atomic H adsorbed on Si-terminated C54-TiSi2(111) precovered with 6.6 I per nm², slab area 1.36 × 10⁻¹⁴ cm² per cell by rev-vdW-DF2 (remark: the surface itself rearranges) → shortest H–Si bond length between adsorbate and surface 1.56 Å, shortest H–Ti bond length between adsorbate and surface 1.93 Å